ZrSi5N8 (F-43m); WC; V/N 9.2 Å³ per atom
Nb6Fe6CuZn16 (Fm-3m); PBE; total magnetic moment per atom 0.45 Bohr magnetons per atom